Calculated properties

1. tetragonal La<sub>2</sub>MgNi<sub>2</sub> (P4/mbm): DFT (r2SCAN) rms displacement of La along c at 298 K 0.106 Å, r.m.s. amplitude of thermal vibration of La transverse to the c-axis at T = 298 K 0.111 Å, rms displacement of Mg along c at 298 K 0.127 Å, r.m.s. amplitude of thermal vibration of Mg transverse to the c-axis at T = 298 K 0.123 Å, rms displacement of Ni along c at 298 K 0.132 Å, r.m.s. amplitude of thermal vibration of Ni transverse to the c-axis at T = 298 K 0.154 Å
2. trigonal Cu<sub>2</sub>InGaO<sub>4</sub> (P-3m1): DFT (r2SCAN) rms displacement of O along c at 298 K 0.069 Å, r.m.s. amplitude of thermal vibration of O transverse to the c-axis at T = 298 K 0.082 Å
3. C4H8Li2O8 (P-1): r²SCAN+rVV10 RMS atomic displacement (Li, a axis, 298 K) 0.132 Å, rms displacement of Li along the b axis at 298 K 0.135 Å, rms displacement of Li along c at 298 K 0.138 Å, RMS atomic displacement (H, a axis, 298 K) 0.164 Å, rms displacement of H along the b axis at 298 K 0.172 Å, rms displacement of H along c at 298 K 0.169 Å
4. Ca6Bi2AsP (P21/c): r²SCAN+rVV10 RMS atomic displacement (Ca, a axis, 298 K) 0.137 Å, rms displacement of Ca along the b axis at 298 K 0.129 Å, rms displacement of Ca along c at 298 K 0.138 Å, RMS atomic displacement (Bi, a axis, 298 K) 0.131 Å, rms displacement of Bi along the b axis at 298 K 0.119 Å, rms displacement of Bi along c at 298 K 0.132 Å
5. orthorhombic TlCdCl<sub>3</sub> (Pnma): r²SCAN+rVV10 RMS atomic displacement (Tl, a axis, 298 K) 0.183 Å, rms displacement of Tl along the b axis at 298 K 0.157 Å, rms displacement of Tl along c at 298 K 0.164 Å, RMS atomic displacement (Cd, a axis, 298 K) 0.145 Å, rms displacement of Cd along the b axis at 298 K 0.118 Å, rms displacement of Cd along c at 298 K 0.140 Å
6. Na4LiCe3Se8 (R-3m): r²SCAN+rVV10 rms displacement of Na along c at 298 K 0.136 Å, r.m.s. amplitude of thermal vibration of Na transverse to the c-axis at T = 298 K 0.149 Å, rms displacement of Li along c at 298 K 0.214 Å, r.m.s. amplitude of thermal vibration of Li transverse to the c-axis at T = 298 K 0.228 Å, rms displacement of Ce along c at 298 K 0.107 Å, r.m.s. amplitude of thermal vibration of Ce transverse to the c-axis at T = 298 K 0.092 Å
7. monoclinic V<sub>2</sub>O<sub>3</sub>: r²SCAN+U RMS atomic displacement (V, a axis, 298 K) 0.057 Å, rms displacement of V along the b axis at 298 K 0.058 Å, rms displacement of V along c at 298 K 0.056 Å, RMS atomic displacement (O, a axis, 298 K) 0.066 Å, rms displacement of O along the b axis at 298 K 0.067 Å, rms displacement of O along c at 298 K 0.068 Å
8. orthorhombic VRh (Cmmm): DFT (r2SCAN) RMS atomic displacement (V, a axis, 298 K) 0.068 Å, rms displacement of V along the b axis at 298 K 0.065 Å, rms displacement of V along c at 298 K 0.071 Å, RMS atomic displacement (Rh, a axis, 298 K) 0.063 Å, rms displacement of Rh along the b axis at 298 K 0.060 Å, rms displacement of Rh along c at 298 K 0.059 Å